First-principles data

GGA-PBEsol run on K2HfI6 in R-3 (remark: doubtful: it includes the strain energy of another functional's geometry) finished: ΔE_f = -1.39 eV/atom
SG4 run on intermetallic WAu3 in No. 47 finished: V/N = 16.5 A^3/atom
DFT-LDA run on Mg2ZnSeTe2 in I-4m2 finished: ΔE_f = -0.78 eV/atom
PBEsol+SOC run on tungsten iron cobalt silicide WFeCoSi in No. 216 finished: magnetic moment = 0.60 Bohr magnetons per atom
r2SCAN+D3(BJ) run on calcium lutetium oxide CaLu2O4 in No. 63 finished: ΔE_f = -3.69 eV/atom
r²SCAN run on Ba2Ca2SiGeS8 in Pm (remark: without LO-TO splitting) finished: highest optical phonon frequency at Γ = 553 cm-1
GGA-PBEsol run on BiLiSSe in No. 160 (remark: without LO-TO splitting) finished: highest optical phonon frequency at Γ = 251 cm-1
HSE06+BSE run on wurtzite boron nitride, +2.4% axial strain along [11-20] at fixed cross-section finished: E_B of the lowest-lying direct exciton = 0.495 eV, 589 nm refractive index with excitonic contributions included = 2.208 [measured: unstrained BN (cubic, F-43m): refractive index 2.12; unstrained BN (hexagonal, P63/mmc): exciton binding energy 130 meV]